compound & symmetry & system & method & bond length Al-F (at the defect, 64-site cell, one k-point) [Å] & net spin moment [μB] \\
\hline
diamond-cubic Ge & Fd-3m & Al on Ge's site next to interstitial F, at the measured lattice, charge -2, C3v symmetry & r2SCAN & 1.788 & 0 \\